DFT results

Within HSEsol, HfSn2S3Se3 (R3) is found to have a calculated energy band gap of 1.08 eV. A (1 0 0) slab of zinc tantalate (Imm2) (11.3 Å slab) was studied in HSE06, where its calculated energy band gap equals 5.17 eV. When bulk ZnTa2O6 (Pbcn) is measured, the band gap is 4.36 eV. Within r²SCAN, Sc6AsSe5 (C2/m) is found to have a calculated energy band gap of 0.00 eV. A (0 0 1) slab of IrBiTe (P2_13) (9.8 Å slab) was studied in r²SCAN (remark: doubtful: the gap is so narrow that the bands may be crossed or inverted), where its calculated energy band gap equals 0.09 eV. Pd8ZnIn2 (C2/m) was studied in HSE06, where its calculated energy band gap equals 0.00 eV. Within r²SCAN, the (010) surface of Bi2O3 (Pbcn) (10.4 Å film) is found to have a calculated energy band gap of 2.79 eV. Experimentally, bulk Bi2O3 (α) has a band gap of 2.85 eV (indirect). Within HSE06, a (1 1 0) slab of TiFeCuAl (F-43m) (12.4 Å slab) is found to have a calculated energy band gap of 0.00 eV. A (1 1 0) slab of Ni4Zn (I4/m) (7.8 Å slab) was studied in PBEsol+DMFT, where its calculated energy band gap equals 0.00 eV.